Computed values

With r²SCAN+rVV10, we obtain for AlBi2GaO6 (Pm) an integrated intensity of the strongest infrared band of 1472 km/mol per formula unit, a total IR intensity per unit volume of 76.12 km/mol per Å³, a fraction of the total IR intensity in the strongest line of 16 % and a frequency of the highest optical mode at q = 0 neglecting LO–TO splitting of 751 cm^-1.